Formula; Space group; Functional; Result
DyMnCu4P3; Pnma, orthorhombic; DFT (r2SCAN); "first-neighbor distance r(Cu–P) 2.33 Å; first-neighbor distance r(Mn–P) 2.45 Å; first-neighbor distance r(Dy–P) 2.85 Å"
Ca2CuO2Br2; I4/mmm, tetragonal; r2SCAN+U+rVV10; "first-neighbor distance r(Cu–O) 1.93 Å; first-neighbor distance r(Ca–O) 2.47 Å; first-neighbor distance r(Cu–Br) 2.94 Å"
ScCu5In7; Imm2; DFT (r2SCAN); "first-neighbor distance r(Cu–In) 2.66 Å; closest Cu–Cu contact distance 2.68 Å; first-neighbor distance r(Sc–In) 3.07 Å"
Cs3AgSe; P21/m, monoclinic; r2SCAN+rVV10; "closest Ag–Ag contact distance 2.75 Å; first-neighbor distance r(Cs–Ag) 3.45 Å; first-neighbor distance r(Cs–Se) 3.57 Å"
Fe2ZnC; R3m, rhombohedral; DFT (r2SCAN); "first-neighbor distance r(Fe–C) 1.91 Å; first-neighbor distance r(Fe–Zn) 2.63 Å"
LiCoTiSe3; P21/m; DFT (r2SCAN); "first-neighbor distance r(Co–Se) 2.36 Å; first-neighbor distance r(Ti–Se) 2.50 Å; first-neighbor distance r(Li–Se) 2.59 Å"
Ca3InN3; P63/m; DFT (r2SCAN); "first-neighbor distance r(In–N) 2.10 Å; first-neighbor distance r(Ca–N) 2.40 Å"
Ca3PdAg2; Cmmm; DFT (r2SCAN); "first-neighbor distance r(Ca–Pd) 3.07 Å; first-neighbor distance r(Ca–Ag) 3.11 Å"
SrAgCdF6; C2, monoclinic; DFT (r2SCAN); "first-neighbor distance r(Ag–F) 2.12 Å; first-neighbor distance r(Cd–F) 2.16 Å; first-neighbor distance r(Sr–F) 2.38 Å"
Ti4Nb2C3S3; C2/c; DFT (r2SCAN); "first-neighbor distance r(Ti–C) 2.14 Å; first-neighbor distance r(Nb–C) 2.16 Å; first-neighbor distance r(Ti–S) 2.52 Å"
PbCuF4; I4/mcm, tetragonal; r2SCAN+U; "first-neighbor distance r(Cu–F) 1.90 Å; first-neighbor distance r(Pb–F) 2.54 Å"
Zr3CuAu2Al3; P-62m, hexagonal; DFT (r2SCAN); "first-neighbor distance r(Cu–Al) 2.59 Å; first-neighbor distance r(Au–Al) 2.64 Å; first-neighbor distance r(Zr–Cu) 2.76 Å"
Cr5Al; Cmmm, orthorhombic; DFT (r2SCAN); "closest Cr–Cr contact distance 2.56 Å; first-neighbor distance r(Cr–Al) 2.59 Å"
Na2BaThF8; C2, monoclinic; DFT (r2SCAN); "first-neighbor distance r(Na–F) 2.23 Å; first-neighbor distance r(Th–F) 2.31 Å; first-neighbor distance r(Ba–F) 2.61 Å"
Sr4Sn2Bi5; P2/m, monoclinic; r2SCAN+rVV10; "closest Sn–Sn contact distance 2.84 Å; first-neighbor distance r(Sn–Bi) 3.05 Å; closest Bi–Bi contact distance 3.22 Å; first-neighbor distance r(Sr–Bi) 3.41 Å; first-neighbor distance r(Sr–Sn) 3.47 Å"
Bi2TeO5; P21/c, monoclinic; DFT (r2SCAN); "first-neighbor distance r(Te–O) 1.86 Å; first-neighbor distance r(Bi–O) 2.14 Å"
YRhPtAu; Pmmm, orthorhombic; DFT (r2SCAN); "first-neighbor distance r(Pt–Au) 2.88 Å; first-neighbor distance r(Y–Rh) 2.88 Å"
CaMgIn; Pnma; DFT (r2SCAN); "first-neighbor distance r(Mg–In) 2.92 Å; first-neighbor distance r(Ca–In) 3.37 Å"
CsNaMoBr6; P312, trigonal; r2SCAN+U+rVV10; "first-neighbor distance r(Mo–Br) 2.56 Å; first-neighbor distance r(Na–Br) 2.90 Å; first-neighbor distance r(Cs–Br) 3.56 Å"
AgMgRhCl6; P-31c; DFT (r2SCAN); "first-neighbor distance r(Rh–Cl) 2.36 Å; first-neighbor distance r(Mg–Cl) 2.49 Å; first-neighbor distance r(Ag–Cl) 2.74 Å"
CaAgHgCl5; C2/c, monoclinic; r2SCAN+rVV10; "first-neighbor distance r(Hg–Cl) 2.41 Å; first-neighbor distance r(Ag–Cl) 2.46 Å; first-neighbor distance r(Ca–Cl) 2.67 Å"
MgSi2; R-3m, rhombohedral; DFT (r2SCAN); "closest Si–Si contact distance 2.38 Å; first-neighbor distance r(Mg–Si) 2.86 Å"
Y3Mg2Pd2CuAl; Amm2, orthorhombic; DFT (r2SCAN); "first-neighbor distance r(Cu–Al) 2.53 Å; first-neighbor distance r(Mg–Cu) 2.71 Å; first-neighbor distance r(Pd–Al) 2.84 Å; first-neighbor distance r(Y–Pd) 2.93 Å"
YSc2MgC; P4/mmm, tetragonal; DFT (r2SCAN); "first-neighbor distance r(Sc–C) 2.30 Å; first-neighbor distance r(Y–C) 2.52 Å; first-neighbor distance r(Y–Mg) 3.25 Å"